With DFT-PBEsol, we obtain for Sc₅Co₄Ge (space group P4/mmm) a formation enthalpy of -0.4 eV/atom.